Computed values

compound	space group	case	theory	remark	result	experiment
ScAgBr4	P2/m	-0.8% uniaxial strain along [001]	vdW-DF-C09	-	hole effective mass (harmonic mean over directions) 0.952 m_0; strain energy per atom 0.178 meV per atom; applied uniaxial stress (σ > 0 for tension) -0.266 GPa	-
TaWO₄	#113	-3% uniaxial strain along [100]	PBEsol	-	density of states N(E) averaged over approximately E_F ± 0.4 eV 0.383 states/eV per atom; strain energy per atom 5.120 meV per atom; applied uniaxial stress (σ > 0 for tension) -4.387 GPa	-
Se	#152	+1.5% biaxial strain in the (0001) plane	SCAN	-	hole effective mass (harmonic mean over directions) 0.273 m_0	unstrained Se (trigonal, P3121): hole mass = 1.4 m_e (density-of-states)
Al4P2AsSb	P-42m	-1.2% uniaxial strain along [110]	MACE-MPA-0 (machine-learned potential)	without LO-TO splitting	maximum zone-center phonon frequency (no LO-TO splitting) 377 cm⁻¹	-
Hf₂RuVO₈	#35	-	PBE	doubtful: it includes the strain energy of another functional's geometry	E_form -2.58 eV atom⁻¹	-
CdCl2-type NiCl₂	#166	-	rev-vdW-DF2	-	total magnetic moment per atom 0.00 μ_B/atom	-
MnTiAsP	#156	-	MACE-MPA-0 (machine-learned potential)	-	lowest optical-branch frequency at the BZ center (negative for an imaginary mode) 177.2 cm⁻¹	-
ZnCdCuO₃	#99	-	r²SCAN+rVV10	-	D_calc 6.373 g/cm3; avg. NN distance r_NN 2.027 Å; unit-cell edge length a 3.929 Å; lattice constant c 9.769 Å; avg. NN distance at the Cu site (4 neighbors) 1.983 Å	-
alpha-Pd₃Mg	#139	-	r2SCAN	-	V/N 15.2 Å³ per atom	-
Pb₄SSeTe₂	#160	+2% biaxial strain in the (0001) plane	mBJ	-	CBM effective mass 0.18 m_0	-
SrPbTi₂O₆	#123	-	PBEsol	doubtful: it includes the strain energy of another functional's geometry	E_form -2.83 eV atom⁻¹	-
Ti₂Te₃S	-	two-dimensional crystal, -3% biaxial strain in its plane	PBEsol	-	avg. NN distance r_NN 2.555 Å; thickness d from the bottommost to the topmost atom 3.880 Å; minimum first-shell distance around S 2.351 Å; maximum first-shell S–neighbour separation r_max 2.357 Å	-
MgCdHgTe₃	#156	-	PBEsol+D3(BJ)	-	Θ_D (elastic) 150.8 K	-
Zr₃Mo₂AlN₆	#156	-3% uniaxial strain along [0001]	PBEsol	-	mean transverse strain ε_trans 0.915 %	-
MgGe₂TeO₆	#225	-	MACE-MPA-0 (machine-learned potential)	-	E_form -1.28 eV atom⁻¹	-
CaCuP	P63/mmc	+1% biaxial strain in the (0001) plane, other dimensions held	vdW-DF-cx	-	density of states N(E) averaged over approximately E_F ± 0.2 eV 0.123 states/eV per atom	-